Computed values

r2SCAN meta-GGA predicts that interstitial O at the perfect screw dislocation in Ge (Fd-3m) (Burgers vector 1/2⟨110⟩, line along ⟨110⟩, core structure: glide set, reconstructed with a double period, one defect per 16.1 Å of line) (remark: this method missed its lab check in Si) has a segregation energy to the dislocation with E_F at VBM + 0.05 eV, sign chosen so that positive means attraction of 1.28 eV and a segregation energy to the dislocation with E_F at VBM + 0.15 eV, sign chosen so that positive means attraction of 1.28 eV.
r2SCAN meta-GGA predicts that C-site N at the 30° Si-core Shockley partial in SiC (F4̄3m, no. 216) (Burgers vector 1/6⟨112⟩, line along ⟨110⟩, glide plane (111), core structure: glide set, with its core atoms paired along the line, one defect per 12.3 Å of line) (remark: this method missed its lab check in Si) has a segregation energy to the dislocation with E_F at VBM + 0.49 eV, sign chosen so that positive means attraction of 0.28 eV and a segregation energy to the dislocation with E_F at VBM + 1.72 eV, sign chosen so that positive means attraction of 0.28 eV.
r2SCAN meta-GGA predicts that Te substituting for P at the P core of a 90° Shockley partial in InP (F4̄3m, no. 216) (Burgers vector 1/6⟨112⟩, line along ⟨110⟩, glide plane (111), core structure: glide set, with the double-period reconstruction, one defect per 16.7 Å of line) (remark: this method missed its lab check in Si; only the best place tried, as it's hardly bound or is repelled; includes the potential of a charged line, which depends on the cell) has an E_b to the dislocation (q = +1, E_b > 0 attractive) of -0.01 eV.
r2SCAN meta-GGA gives Tl on Si's site at the Lomer edge dislocation in Si (Fd-3m) (Burgers vector 1/2⟨110⟩, line along ⟨110⟩, glide plane (001), core structure: 5/7 ring, one defect per 15.4 Å of line) (remark: this method missed its lab check; the crystal between the cell's cores is strongly sheared) an E_b to the dislocation (q = -1, E_b > 0 attractive) of 1.56 eV.
DFT (PBEsol) predicts that Re_Ta at the 1/2⟨111⟩ edge dislocation in Ta (Im3̄m, no. 229) (Burgers vector b = 1/2⟨111⟩, ξ = ⟨112⟩, glide on (110), linear defect density of 1 per 8.0 Å) (remark: the same calculation in r2SCAN missed its lab check) has a defect–dislocation interaction energy, with attraction counted as positive of 0.07 eV.
HSE06 on r2SCAN geometries gives interstitial Zn at the As core of the Frank partial of vacancy type in GaAs (F-43m) (Burgers vector 1/3⟨111⟩, line along ⟨110⟩, fault plane (111), lowest core structure found, one defect per 16.0 Å of line) (remark: the same calculation in r2SCAN missed its lab check in Si) a segregation energy to the dislocation with E_F at VBM + 0.26 eV, sign chosen so that positive means attraction of 1.89 eV and a segregation energy to the dislocation with E_F at VBM + 1.22 eV, sign chosen so that positive means attraction of 2.85 eV.
r2SCAN meta-GGA gives As on Al's site at the Al core of the 90° Shockley partial in AlAs (F-43m) (Burgers vector 1/6⟨112⟩, line along ⟨110⟩, glide plane (111), core structure: glide set, with the double-period reconstruction, one defect per 16.1 Å of line) (remark: this method missed its lab check in Si; includes the potential of a charged line, which depends on the cell) a segregation energy from the bulk (charge state +1) to the dislocation core (charge state +2), Fermi level at mid-gap, sign chosen so that positive means attraction of 2.01 eV, an E_b to the dislocation (q = +2, E_b > 0 attractive) of 2.53 eV and an E_b to the dislocation (q = +1, E_b > 0 attractive) of 1.96 eV.
HSE06 on r2SCAN geometries predicts that yttrium on the aluminum site at the undissociated basal-plane screw dislocation in AlN (P6₃mc, no. 186) (Burgers vector 1/3⟨11-20⟩, line along ⟨11-20⟩, core structure: shuffle set, in the middle of a six-membered ring, one defect per 12.4 Å of line) (remark: the same calculation in r2SCAN missed its lab check in Si) has a segregation energy to the dislocation with E_F at VBM + 0.27 eV, sign chosen so that positive means attraction of 2.05 eV and a segregation energy to the dislocation with E_F at VBM + 5.28 eV, sign chosen so that positive means attraction of 2.05 eV.
r2SCAN meta-GGA predicts that H_i at the 30° Cd-core Shockley partial in CdTe (F4̄3m, no. 216) (Burgers vector 1/6⟨112⟩, line along ⟨110⟩, glide plane (111), core structure: glide set, unreconstructed, one defect per 18.5 Å of line) (remark: this method missed its lab check in Si; includes the potential of a charged line, which depends on the cell) has a segregation energy to the dislocation with E_F at VBM + 0.36 eV, sign chosen so that positive means attraction of 0.37 eV and a segregation energy to the dislocation with E_F at VBM + 1.12 eV, sign chosen so that positive means attraction of 1.68 eV.
DFT (PBEsol) gives substitutional Ir on the Au site at the 1/2⟨110⟩ 60° dislocation in Au (Fm3̄m, no. 225) (Burgers vector b = 1/2⟨110⟩, ξ = ⟨110⟩, glide on (111), linear defect density of 1 per 8.7 Å) (remark: the same calculation in r2SCAN missed its lab check in other metals) a defect–dislocation interaction energy, with attraction counted as positive of 0.04 eV.
HSE06 on r2SCAN geometries predicts that Cd_Ga at an (a+c)-type threading mixed dislocation in GaN (P6₃mc, no. 186) (Burgers vector b = 1/3⟨11-23⟩, ξ ∥ [0001], glide plane (11̄00), most stable core structure found, defect spacing of 10.4 Å along the dislocation line) (remark: the same calculation in r2SCAN missed its lab check in Si; may not be converged with the cell's size) has an E_b to the dislocation (q = -1, E_b > 0 attractive) of 1.84 eV and an E_b to the dislocation (q = 0, E_b > 0 attractive) of 2.83 eV.
r2SCAN on PBEsol geometries predicts that Ru_W at a ⟨100⟩-type edge dislocation in W (Im3̄m, no. 229) (b = ⟨100⟩, line direction ⟨011⟩, slip plane (011), defect spacing of 8.9 Å along the line) (remark: this method missed its lab check) has a defect–dislocation interaction energy, with attraction counted as positive of 1.69 eV.